Simulation summary

low-density non-crystalline InGaZnO4 (mass density 5.53 g/cm³), O atom (bonded to 3 In and 1 Zn; 2.57 Å from the defect) at an O vacancy holding two H (charge 0; as two H on metals; the missing O was bonded to 4 In; nearest metals In at 2.1 Å, In at 2.3 Å, In at 2.3 Å, In at 2.5 Å and Zn at 3.5 Å) by r2SCAN meta-GGA (remark: such values missed their lab check; a learned potential made the glass; the structure isn't a minimum in HSE06) → C_Q (e²qQ/h) of ¹⁷O 3.15 MHz, EFG asymmetry parameter η 0.47